Computed values

| Crystal | Space group | System | Functional | Remark | Result |
|---|---|---|---|---|---|
| InGaZnO<sub>4</sub> in the amorphous state | - | Ga atom (bonded to 5 O; 3.49 Å from the defect) at interstitial H (charge -1; as a hydroxyl; nearest metals Zn at 2.2 Å, Zn at 2.3 Å, Ga at 2.4 Å, In at 2.7 Å and In at 3.0 Å) | HSE06 on r2SCAN geometries | such values missed their lab check; a learned potential made the glass; it may ionize in a larger cell; metals trap two of the electrons, and in HSE06 such forms are almost never as stable as charge +1; includes a lasting rearrangement of the glass | C_Q (e²qQ/h) of ⁷¹Ga 16.2 MHz |
| gaseous RuF3(OH)⁺ | - | doublet, cation of: trifluoro(hydroxo)ruthenium | ωB97X-D3(BJ) | - | E<sub>ZPE</sub> 0.591 eV; lowest harmonic wavenumber ν̃_min 160 cm⁻¹; largest harmonic wavenumber 3577 cm⁻¹ |
| single Mn atom on free-standing graphene with a divacancy co-doped by N and O alternating over its 4 rim sites | - | adsorbed state, relaxed | r2SCAN+rVV10 | this method missed its lab check | absolute out-of-plane displacement from the sheet mid-plane 0.71 Å |
| CHCHCHCHCH on CO/Rh(111) at a precoverage of 4.0 CO/nm² | - | slab cell with a surface area of 1.01 nm² | rev-vdW-DF2 | - | total net Bader charge summed over the adsorbate atoms -0.22 e; adsorption-induced work function change -0.84 eV; upper end of the adsorbate's harmonic vibrational spectrum 3066 cm⁻¹ |
| gaseous SbOBr2⁺ | - | singlet, rearranged, cation of: dibromooxoantimony | ωB97X-D3(BJ) | - | ω<sub>harm</sub> (mode 1 of 6, numbered by increasing wavenumber) 67 cm⁻¹; ω<sub>harm</sub> (mode 2 of 6, numbered by increasing wavenumber) 169 cm⁻¹; ω<sub>harm</sub> (mode 3 of 6, numbered by increasing wavenumber) 185 cm⁻¹; ω<sub>harm</sub> (mode 4 of 6, numbered by increasing wavenumber) 318 cm⁻¹; ω<sub>harm</sub> (mode 5 of 6, numbered by increasing wavenumber) 588 cm⁻¹; ω<sub>harm</sub> (mode 6 of 6, numbered by increasing wavenumber) 665 cm⁻¹ |
| scandium- and antimony-doped TiO<sub>2</sub> anatase (4 Sc and 4 Sb in place of titanium in 8 formula units) | - | lowest-energy arrangement identified, zero stress, space group I-4m2, ideal anatase setting with a ≤ b, monodomain, clamped (constant-strain) response at 0 K | r2SCAN+rVV10 with PBEsol's Born charges and ε∞ | this method missed its lab check | differential permittivity along b averaged over fields from −1 to +1 MV/cm 10.6; field-induced polarization along b at 1 MV/cm 0.85 μC cm⁻²; stored energy density ∫E dP from 0 to 1 MV/cm along b 0.42 J/cm³ |
| a C dangling bond (backed by three C, a C on a Si site of the top layer) near the interface of SiO2 on the polar faces of 4H-SiC (model 4) | - | 0.9 Å into the 4H-SiC from interface 1, the Si face, (0001), of 4H-SiC against SiO2, total charge 0, reaction: C• + H2 → C-H + H | HSE | one path at one site in one model; this method missed its lab check | activation energy of the forward reaction 0.56 eV; backward barrier 0.18 eV; E<sub>FS</sub> − E<sub>IS</sub> 0.38 eV |
| HI adsorbed on an aluminum-terminated γ-TiAl(110) slab | - | - | optB88-vdW//rev-vdW-DF2 | the same calculation in rev-vdW-DF2 missed its lab check | E<sub>ad</sub> (negative = bound) -0.33 eV |
| the gas-phase dissociative ionization e⁻ + AsOBr → AsBr + O⁺ + 2 e⁻ | - | - | ωB97M-V//ωB97X-D3(BJ) | not checked against measurements | thermochemical onset at 0 K 18.83 eV |
| AlN(10-10) with 1 ML NH<sub>2</sub> atop surface Al and 1 ML H atop surface N (one per site) | - | band of the bend of NH bonded to three Al (the 4th highest in wavenumber of 4 such; one mode per cell) at the reacting site after the step N-H* + SiMe3(NMe2) → N-SiMe3* + HNMe2, 0.9 nm² per periodic cell | GGA-PBEsol | not checked against measurements; the product may have lower forms | infrared band strength per cell for out-of-plane polarisation 33 km/mol |
| a single Mn adatom on Mo(110) | - | - | RPBE | the same calculation in r2SCAN+rVV10 missed its lab check on barriers | E<sub>a</sub> for hopping along the fast-diffusion direction 0.256 eV |
| isolated neutral Be–N atom pair | - | collision: head-on, energy: CM frame, electronic state: lowest found | scalar-relativistic r2SCAN | not checked against measurements | internuclear separation at closest approach for E = 1 eV 1.126 Å; internuclear separation at closest approach for E = 3 eV 1.050 Å; internuclear separation at closest approach for E = 10 eV 0.913 Å; internuclear separation at closest approach for E = 30 eV 0.732 Å; internuclear separation at closest approach for E = 100 eV 0.4734 Å; internuclear separation at closest approach for E = 300 eV 0.3048 Å |
| LiPtGa<sub>2</sub> | Fm-3m | - | r2SCAN + SOC | not checked against measurements | G/A (ballistic) across (001) 0.621 ×10¹⁵ S/m²; G/A (ballistic) across (110) 0.624 ×10¹⁵ S/m²; G/A (ballistic) across (111) 0.659 ×10¹⁵ S/m²; direction-averaged specific Sharvin conductance 0.635 ×10¹⁵ S/m² |
| carbon | Fd-3m | substitutional nickel, charge state -1, 3 unpaired electrons, free-carrier scattering neglected, defect concentration 1 × 10²⁰ cm⁻³ | r2SCAN + T-matrix and Boltzmann transport | this method missed its lab check on dopants that give free carriers; leaves out scattering by the defect's spin or reorientation | lattice thermal conductivity κ<sub>L</sub> at 200 K 1020 W/(m·K); lattice thermal conductivity κ<sub>L</sub> at 400 K 520 W/(m·K); lattice thermal conductivity κ<sub>L</sub> at 600 K 441 W/(m·K) |
| amorphous ternary oxide containing indium and gallium in a mole ratio of 1 to 5 | - | Ga atom (bonded to 4 O; 3.47 Å from the defect) at an O vacancy holding one H (charge +1; as H on metal; the missing O was bonded to 3 Ga; nearest metals Ga at 1.8 Å, Ga at 1.8 Å, Ga at 2.2 Å, Ga at 3.5 Å and Ga at 3.9 Å) | r²SCAN | not checked against measurements; a learned potential made the glass; without the cell's charged background, about 0.2 eV higher per unit of positive charge; with the core hole its sign may differ | initial-state chemical shift of the Ga 1s binding energy from its mean in the defect-free film 0.48 eV; initial-state Ga 1s core-level shift (CLS) from the same atom's binding energy in the pristine structure 0.13 eV |
| (001)-(2×1) surface of Si, clean away from the reaction site | - | reaction H* + H* → H2(g) (recombinative desorption) at the two atoms of one dimer (Si-H and Ge-H), in-plane supercell area 2.36 nm² | rev-vdW-DF2//r2SCAN+rVV10 | r2SCAN+rVV10 missed its lab check on barriers; a higher saddle may lie on the way; other bonds change too; the surface rearranged as it relaxed | forward activation energy 1.83 eV; energy barrier of the reverse surface reaction, from adsorbed products 0.57 eV |
| gaseous SbOF3 | - | name: trifluorooxoantimony | ωB97M-V//ωB97X-D3(BJ) | not checked against measurements | vertical IP 12.14 eV; AIE 11.52 eV; vertical electron affinity 1.81 eV; electron affinity (adiabatic) 2.94 eV; anion VDE 4.48 eV |
| wurtzite AlN with Mg on 8.33% of the cation sites and Ti on 8.33% of the cation sites | - | (0001) film at -1% biaxial strain, one quasi-random Al40Mg4Ti4N48 cell, single domain | r²SCAN | the same calculation in r2SCAN+rVV10 missed its lab check | effective thin-film piezoelectric coefficient d<sub>33</sub>,f (substrate-clamped, along the surface normal) 4.54 pm/V |
| OH-terminated amorphous Al<sub>2</sub>O<sub>3</sub> (7.2 OH nm⁻²) | - | reaction O-H* + HfCl4 → O-HfCl3* + HCl at a full inhibitor layer of butylphosphonic acid (bound by BuPO3H2 + OH* → PC4H10O3* + H2O; 5.4 per nm²), less one molecule per cell,, in-plane cell area 1.11 nm² | r2SCAN+rVV10 | not checked against measurements; one patch of a glass that a learned potential made; the reference layer relaxed to a lower form; the slab has a lower form | reaction energy from the separated reactants to the separated products 0.22 eV |
| ruthenium | P6<sub>3</sub>/mmc | N substituting for Ru in an off-center position | GGA-PBEsol | not checked against measurements | site energy of N relative to its most favourable site, E<sub>f</sub> − E<sub>f</sub>,min 1.99 eV |
| N<sub>2</sub>O(ads) on Pt(111) | - | - | detailed balance with unit sticking on r2SCAN+rVV10//rev-vdW-DF2 | the same calculation in rev-vdW-DF2 missed its lab check on binding energies | lg(k<sub>des</sub>/s⁻¹) at T = 200 °C 11.8; lg(k<sub>des</sub>/s⁻¹) at T = 300 °C 12.3; lg(k<sub>des</sub>/s⁻¹) at T = 400 °C 12.6 |
| (10-10) 180° domain wall in wurtzite Al<sub>0.741</sub>Zn<sub>0.130</sub>Hf<sub>0.130</sub>N | - | zigzag inversion domain boundary (IDB*), single random configuration of 216 sites | LDA on r2SCAN+rVV10 geometries | not checked against measurements | domain wall energy density 188 mJ/m²; average domain wall migration barrier per unit area for a one-step advance of a flat wall 348 mJ/m² |
| monoclinic hafnium oxide | P2<sub>1</sub>/c | ruthenium interstitial defect, charge -1, spin 1/2, about C1 symmetry, nucleus: O with 1 Ru at 2.11 Å and 4 Hf at 2.13 to 2.35 Å, 2.11 Å from the atom with the most spin | HSE | this charge is never the stable one | a<sub>iso</sub>(¹⁷O) -9.12 MHz; oxygen-17 anisotropic hyperfine constant b, defined by A∥ = a + 2b -0.83 MHz; oxygen-17 quadrupole coupling constant (QCC) -2.67 MHz; EFG asymmetry (V<sub>xx</sub> − V<sub>yy</sub>)/V<sub>zz</sub> 0.66; spin density integrated over the atom's Voronoi cell 0.002 electrons; l = 0 projected spin population in the atom's PAW sphere 0.001 electrons |
| In-Ga-Zn oxide (amorphous, 1:4:1 metal atomic ratio) | - | O atom (bonded to 2 Ga and 1 Zn at 1.81 to 1.99 Å), defect-free, melt-quenched sample 1 | r²SCAN | such values missed their lab check; a learned potential made the glass | ¹⁷O NMR quadrupolar coupling parameter C_Q 5.04 MHz; electric-field-gradient (EFG) asymmetry η 0.73 |
| Al(N(CH<sub>3</sub>)<sub>2</sub>)2(C5H7O2)* → Al(N(CH<sub>3</sub>)<sub>2</sub>)2* + C5H7O2* on IrAl(110) (Al/Ir termination, C5H7O2 = acetylacetonate) | - | acac: acetylacetonate | RPBE//rev-vdW-DF2 | the saddle has no imaginary mode on a rigid slab; the barrier may be too low, as DFT didn't follow the whole path; the reactant is unbound in this method, so this means little | activation barrier relative to the adsorbed reactant 0.38 eV |
| reaction Mo((CH3)3CN)* → Mo(CH3C(CH2)(CH3)N)* + H* on Mo/Si-terminated tetragonal MoSi2(110) | - | - | rev-vdW-DF2 | this method missed its lab check; the barrier may be too low, as DFT didn't follow the whole path | activation barrier relative to the adsorbed reactant 1.25 eV |
| gaseous SiF2I2 | - | name: difluorodiiodosilane | CCSD(T)//ωB97X-D3(BJ) | - | vertical IP 10.03 eV; AIE 9.85 eV |
| single Pt atom on freestanding 1H-WSe<sub>2</sub> monolayer with two adjacent Se column vacancies (four Se atoms missing) | - | initial adsorption site, periodic layer of 77 atoms per supercell | HSE06+rVV10 on r2SCAN+rVV10 geometries | - | HOMO level, with the atom-side vacuum level as zero -5.49 eV; LUMO energy relative to the vacuum level on the atom's side -4.33 eV |
| aqueous equilibrium [Ag(H2O)4]⁺ + SO4²⁻ ⇌ [Ag(SO4)(H2O)3]⁻ + H2O | - | ligand, in any protonation state: sulfate | r2SCAN-D4/SMD//B3LYP-D4 with 12 explicit outer waters | the same calculation in ωB97M-V/SMD missed its lab check; the method's mean absolute error on like measurements is 1.9 log units | binding constant expressed as log10 K at 25 °C -0.2 |
| gas-phase ion-pair formation e⁻ + styrene → C8H7⁺ (SMILES [CH]=Cc1ccccc1) (rearranged) + H⁻ + e⁻ | - | - | CCSD(T)//ωB97X-D3(BJ) | not checked against measurements | thermochemical onset at 0 K 10.44 eV |
| gaseous PH2(NHtBu) | - | - | PBE0-D3(BJ) | - | dipole moment of the molecule, μ 1.72 D; HOMO level -6.92 eV; computed E<sub>LUMO</sub> − E<sub>HOMO</sub> 6.62 eV; zero-point vibrational energy 411.4 kJ/mol; S° at T = 298 K 370 J/(mol K); harmonic frequency of the strongest IR band 2312 cm⁻¹ |
| the reaction CH2CHCH2* → CH2CHCH* + H* on Si-terminated CoSi2(111) | - | - | rev-vdW-DF2 | not checked against measurements | reaction energy at infinite separation of the adsorbed species -0.05 eV |